First-principles data

a ClPrTe(001) slab [P4/nmm, no. 129] (terminated by half a layer of Cl, with Pr beneath) was studied in r²SCAN+rVV10, where its outer atoms move out from slab middle (Cl) equals -0.17 Å.
Within DFT-r2SCAN, the (010) surface of η-AuSn4 [Ccce] (ending in 2 Sn over Au) is found to have an outer atoms move out from slab middle (Sn) of -0.11 Å.
Within DFT-r2SCAN, a La2Ni2Zn(001) slab [Immm, no. 71] (La-terminated, with Ni2Zn beneath) is found to have an outer atoms move out from slab middle (La) of -0.20 Å.
a C3Mo2Y2(31-1) slab [C2/m, no. 12] (Mo-terminated, with Y2C3 beneath) was studied in DFT-r2SCAN, where its outer atoms move out from slab middle (Mo) equals -0.28 Å.
Within r²SCAN+rVV10, a CsFe2Se3(010) slab [Cmcm, no. 63] (Cs-terminated, with Se beneath) is found to have an outer atoms move out from slab middle (Cs) of -0.20 Å.
Within DFT-r2SCAN, a B2Ru2Sm(111) slab [Fddd, no. 70] (Sm-terminated, with B beneath) is found to have an outer atoms move out from slab middle (Sm) of -0.17 Å.
The (100) surface of TbVO3 [Pnma] (ending in 2 O over Tb) was studied in r²SCAN+U, where its outer atoms move out from slab middle (O) equals -0.21 Å.
an IS8Si2Tb3(20-1) slab [C2/c, no. 15] (S-terminated, with S and S beneath) was studied in DFT-r2SCAN, where its outer atoms move out from slab middle (S) equals -0.02 Å.
The (011) surface of CuV2O6 [P-1] (ending in O over V) was studied in DFT-r2SCAN, where its outer atoms move out from slab middle (O) equals -0.17 Å.
The (11-20) surface of AuRhS2 [R-3m] (ending in AuRhS2 over AuRhS2) was studied in DFT-r2SCAN, where its outer atoms move out from slab middle (Au) equals -0.46 Å, its outer atoms move out from slab middle (Rh) equals -0.19 Å and its outer atoms move out from slab middle (S) equals -0.03 Å.
Within DFT-r2SCAN, a N2OTi6(0001) slab [P-31m, no. 162] (terminated by 3 Ti, with ON2 beneath) is found to have an outer atoms move out from slab middle (Ti) of -0.04 Å.
Within DFT-r2SCAN, an ordered GaSb0.5P0.5(110) slab [I-42d, no. 122] (Ga-terminated, with SbP beneath) is found to have an outer atoms move out from slab middle (Ga) of -0.53 Å.
Within DFT-r2SCAN, an AuGaV(001) slab [P4/nmm, no. 129] (Au-terminated, with Ga beneath) is found to have an outer atoms move out from slab middle (Au) of -0.08 Å.
Within r²SCAN+rVV10, an AsP2Te3Y6(131) slab [C2/m, no. 12] (terminated by 3 Y, with AsP2Te3 beneath) is found to have an outer atoms move out from slab middle (Y) of -0.23 Å.
The (10-10) surface of Sc2Pt4GaAl [P-3m1] (ending in half a plane of GaAl over ScPt2) was studied in DFT-r2SCAN, where its outer atoms move out from slab middle (Ga) equals -0.10 Å and its outer atoms move out from slab middle (Al) equals -0.23 Å.
a Ca2CrN3(010) slab [P-1, no. 2] (Ca-terminated, with N beneath) was studied in DFT-r2SCAN (remark: The ionisation energy lies outside the usual range, so it may be wrong), where its outer atoms move out from slab middle (Ca) equals -0.21 Å.
a Cs3NpO4(OH)2·3H2O(100) slab [C2/c, no. 15] (terminated by half a layer of CsO, with H beneath) was studied in DFT-r2SCAN, where its outer atoms move out from slab middle (O) equals -0.17 Å and its outer atoms move out from slab middle (Cs) equals -0.36 Å.
an AlLaSi2(0001) slab [P-3m1, no. 164] (Al-terminated, with Si beneath) was studied in DFT-r2SCAN, where its outer atoms move out from slab middle (Al) equals -0.19 Å.
Within DFT-r2SCAN, a CoPtTiZn(110) slab [F-43m, no. 216] (CoPtTiZn-terminated, with CoPtTiZn beneath) is found to have an outer atoms move out from slab middle (Zn) of 0.14 Å, an outer atoms move out from slab middle (Co) of -0.11 Å, an outer atoms move out from slab middle (Ti) of -0.05 Å and an outer atoms move out from slab middle (Pt) of -0.08 Å.
The (001) surface of CuCrP2Se6 [C2] (ending in 3 Se over P) was studied in r²SCAN+rVV10, where its outer atoms move out from slab middle (Se) equals 0.00 Å.
Within DFT-r2SCAN, the (001) surface of ErBi2O4Cl [P4/mmm] (ending in half a plane of Cl over Bi) is found to have an outer atoms move out from slab middle (Cl) of -0.34 Å.
Within r²SCAN+rVV10, the (110) surface of As2SeS2 [P21/c] (ending in half a plane of S over As, half a plane of S, As, S, As, half a plane of S and Se) is found to have an outer atoms move out from slab middle (S) of -0.07 Å.
The (110) surface of B2 PdCu [Pm-3m] (ending in PdCu over PdCu) was studied in DFT-r2SCAN, where its outer atoms move out from slab middle (Pd) equals -0.04 Å and its outer atoms move out from slab middle (Cu) equals -0.02 Å.
a C2H4O6P2Sn2(010) slab [P21/c, no. 14] (O-terminated, with O and Sn beneath) was studied in r²SCAN+rVV10, where its outer atoms move out from slab middle (O) equals 0.56 Å.